Calculated properties

amorphous HfO2 with 6.7 F per nm², F atom (bonded to Hf of the surface) of reacted XeF2 (split into Xe (with no bond to the surface) and 2 × F (on Hf)), coverage 0.84 per nm²; r²SCAN ΔSCF on r²SCAN+rVV10 geometries (remark: not checked against measurements; one small patch, and a learned potential made the glass; the surface is metastable, as it has a lower form; other products may be lower); F 1s binding energy shift relative to F bonded to Xe in gas-phase XeF2: -2.04 eV; initial-state contribution to the F 1s core-level shift relative to F bonded to Xe in gas-phase XeF2: -1.15 eV; screening contribution to the F 1s binding energy shift with respect to F bound to Xe in gaseous XeF2: -0.89 eV